First-principles data

We ran DFT-r2SCAN on a (010) surface slab of Fe2C (~10 Å thick, outermost Fe replaced by Mn) and found that its density of states within about 0.2 eV of the Fermi energy is 0.495 states/eV per atom, its spin polarization near the Fermi level is -19.72 % and its largest atomic spin magnetic moment is 3.879 μ_B.
When a (110) surface slab of TiNb (~10 Å thick, outermost Nb replaced by Ga) is calculated with DFT-HSE06, the density of states within about 0.2 eV of the Fermi energy is 0.738 states/eV per atom.
When PdAuSb2(10-10) surface (P-3m1, trigonal) (11.1 Å thin film) is calculated with DFT-HSE06 (remark: doubtful), the density of states within about 0.2 eV of the Fermi energy is 0.365 states/eV per atom.
When Hf2MnRh(110) surface (P4/mmm, tetragonal) (8.9 Å thin film) is calculated with DFT-PBEsol, the density of states within about 0.2 eV of the Fermi energy is 0.762 states/eV per atom, the spin polarization near the Fermi level is -50.66 % and the largest atomic spin magnetic moment is 2.152 μ_B.
We ran r2SCAN+rVV10 on Ca2MgRh3(10-10) surface (P63/mmc, hexagonal) (9.5 Å thin film) and found that its density of states within about 0.2 eV of the Fermi energy is 0.671 states/eV per atom.
When the (001) surface of RhPt2 (I41/amd) (11.6 Å film) is calculated with HISS, the density of states within about 0.2 eV of the Fermi energy is 1.194 states/eV per atom.
When Au3SnSb2(100) surface (I4/mmm, tetragonal) (8.0 Å thin film) is calculated with DFT-HSE06 (remark: doubtful), the density of states within about 0.2 eV of the Fermi energy is 0.348 states/eV per atom.
We ran DFT-HSE06 on the (001) surface of Mg3Pd3Ga2 (Cmcm) (6.5 Å film) (remark: doubtful) and found that its density of states within about 0.2 eV of the Fermi energy is 0.226 states/eV per atom.
We ran DFT-PBEsol on the (001) surface of NiAu2Zn2 (C2/m) (15.9 Å film) and found that its density of states within about 0.2 eV of the Fermi energy is 0.421 states/eV per atom.
When the (110) surface of VAgAl2 (P4/mmm) (5.8 Å film) is calculated with vdW-DF-C09 (remark: doubtful), the density of states within about 0.2 eV of the Fermi energy is 0.617 states/eV per atom, the spin polarization near the Fermi level is -39.63 % and the largest atomic spin magnetic moment is 1.329 μ_B.
We ran DFT (LDA) on CuZn2Al(100) surface (I4/mmm, tetragonal) (7.5 Å thin film) (remark: doubtful) and found that its density of states within about 0.2 eV of the Fermi energy is 0.432 states/eV per atom.
When ZrCo2Ni4(101) surface (I4/mmm, tetragonal) (7.3 Å thin film) is calculated with AM05, the density of states within about 0.2 eV of the Fermi energy is 1.300 states/eV per atom, the spin polarization near the Fermi level is -55.99 % and the largest atomic spin magnetic moment is 1.601 μ_B.
When Ca2Pd3Sb2(100) surface (C2/m, monoclinic) (9.9 Å thin film) is calculated with DFT-HSE06, the density of states within about 0.2 eV of the Fermi energy is 0.405 states/eV per atom.
We ran DFT-r2SCAN on Nb5Se4(110) surface (I4/m, tetragonal) (13.9 Å thin film) and found that its density of states within about 0.2 eV of the Fermi energy is 0.437 states/eV per atom.
We ran DFT (LDA) on rhombohedral Ni3Se2(10-10) surface (R32, rhombohedral) (5.1 Å thin film) and found that its density of states within about 0.2 eV of the Fermi energy is 0.953 states/eV per atom.
We ran DFT-HSE06 on BaNi2Ge(10-10) surface (P63/mmc, hexagonal) (7.1 Å thin film) (remark: doubtful) and found that its density of states within about 0.2 eV of the Fermi energy is 0.500 states/eV per atom.
When Y3Co(001) surface (Pnma, orthorhombic) (12.3 Å thin film) is calculated with DFT-r2SCAN, the density of states within about 0.2 eV of the Fermi energy is 1.248 states/eV per atom.
We ran DFT-HSE06 on the (11-20) surface of BaHfAs2 (P63/mmc) (6.0 Å film) and found that its density of states within about 0.2 eV of the Fermi energy is 0.209 states/eV per atom.
When the (11-20) surface of MoRuGe (P-6m2) (4.2 Å film) is calculated with r2SCAN+D3(BJ)+SOC, the density of states within about 0.2 eV of the Fermi energy is 0.795 states/eV per atom.
When IrPd2Sn4 (R-3m, rhombohedral) is calculated with rev-vdW-DF2, the density of states within about 0.2 eV of the Fermi energy is 0.343 states/eV per atom.
When MgRh2In(110) surface (Fm-3m, cubic) (8.9 Å thin film) is calculated with DFT-r2SCAN (remark: doubtful), the density of states within about 0.2 eV of the Fermi energy is 0.511 states/eV per atom.
We ran DFT-PBEsol on Pd3Ni7 (C2/m, monoclinic) and found that its density of states within about 0.2 eV of the Fermi energy is 1.640 states/eV per atom, its spin polarization near the Fermi level is -79.05 %, its VRH shear modulus G is 91.67 GPa, its Hill-averaged Young's modulus is 241.1 GPa, its largest atomic spin magnetic moment is 0.749 μ_B and its polycrystalline Poisson's ratio ν (Hill average) is 0.315.
When SrPd2Ga(10-10) surface (P63/mmc, hexagonal) (3.8 Å thin film) is calculated with r2SCAN+SOC, the density of states within about 0.2 eV of the Fermi energy is 0.571 states/eV per atom.
When Pd4Ag5(001) surface (I4/mmm, tetragonal) (7.9 Å thin film) is calculated with r2SCAN+D3(BJ) (remark: doubtful), the density of states within about 0.2 eV of the Fermi energy is 0.435 states/eV per atom.